Calculated properties

Calculations on Au3In2Si (space group Cmcm, No. 63) with r²SCAN yield a Re εr at 633 nm wavelength of -20 and an ε2 at 633 nm of 25.

Calculations on Y4BiTe3 (space group Cmmm) with r2SCAN+rVV10 yield a Re εr at 633 nm wavelength of 3.1 and an ε2 at 633 nm of 3.7.

With r²SCAN, we obtain for Mn3Ni (space group P4/mmm, No. 123) a Re εr at 633 nm wavelength of 3.7 and an ε2 at 633 nm of 13.

Calculations on MgSi (space group Pnma, No. 62) with r²SCAN yield a Re εr at 633 nm wavelength of 14 and an ε2 at 633 nm of 23.

Calculations on Ag4Si (space group P-421c, No. 114) with r²SCAN yield a Re εr at 633 nm wavelength of -0.34 and an ε2 at 633 nm of 36.

Calculations on MgAu6Zn6 (space group P6/mmm) with r²SCAN yield a Re εr at 633 nm wavelength of -23 and an ε2 at 633 nm of 23.

Calculations on Pd3Pt2Ag (space group P4/mmm, No. 123) with r²SCAN yield a Re εr at 633 nm wavelength of -16 and an ε2 at 633 nm of 19.

With r²SCAN, we obtain for MgNiRh2 (space group I-4m2, No. 119) a Re εr at 633 nm wavelength of -7.2 and an ε2 at 633 nm of 32.